formula, symmetry, case, method, result
GaZn3La4, "R-3m, rhombohedral", "(11-20) surface, slab thickness = 5.2 Å", GGA-PBEsol, density of states within about 0.2 eV of the Fermi level 1.437 states/eV per atom
WTiB2, "Amm2, orthorhombic", -, GGA-PBEsol, density of states within about 0.2 eV of the Fermi level 0.208 states/eV per atom; mean Fermi velocity 4.801 10⁵ m/s